Calculated properties

Calculations on BrCl₂K [R3̄m] with GGA-PBEsol (remark: without LO-TO splitting) yield a maximum zone-center phonon frequency (no LO-TO splitting) of 276 cm-1.